The reaction Si-O + NH3 → Si-NH2 + H-O of one molecule with one Si-O bond in a-SiO2 after densification (mean over 3 typical bonds) was studied in rev-vdW-DF2 on r2SCAN+rVV10 geometries (remark: barely checked against measurements; the glass is a bond-switching model; probably about 0.2 eV too low, to judge by coupled cluster on molecules; at some sites the attacked bond doesn't fully break; at some sites a higher saddle may lie on the way), where its E_TS (vs. free gas + empty glass) equals 2.27 eV.
Within r2SCAN on r2SCAN+rVV10 geometries, the reaction B-N + CH3OH → B-OCH3 + H-N of one molecule with one B-N bond in amorphous SiBCN with 8% H (modelled as Si28B24N54C8H10) (at one 1.44 Å bond picked as typical, with the attacked B bonded to 2 N and 1 C, and the leaving N to 2 B and 1 Si at angles of 117° and 121° to the bond) (remark: barely checked against measurements; the glass is a bond-switching model; this glass's gap and easiest reactions may be those of defects; probably about 0.2 eV too low, to judge by coupled cluster on molecules; the attacked bond doesn't fully break; counted from a lower form of the glass) is found to have an E_TS (vs. free gas + empty glass) of 1.60 eV.